compound	case	functional	remark	shortest bond length Ru-C [Å]	longest bond length Ru-C [Å]	shortest bond length Ru-W (to the surface) [Å]	longest bond length Ru-W (to the surface) [Å]	height above the adsorbate-free surface's top heavy atom [Å]
pristine W(110)	Ru atom (bonded to 5 C, and to 2 W of the surface) of intact adsorbed tricarbonyl(1,3-cyclohexadiene)ruthenium, adsorbed at a surface density of 0.88 × 10¹⁴ per cm²	r2SCAN+rVV10	partly dissociated, with a bond stretched by over 18%	1.88	2.38	2.55	2.96	2.2